Simulation summary

CaBi2SnO6 in R3 / r2SCAN (remark: signs depend on the cell's orientation) / NLO coefficient d31 6.98 pm/V / NLO coefficient d33 4.40 pm/V / NLO coefficient d22 3.20 pm/V / NLO coefficient d11 1.65 pm/V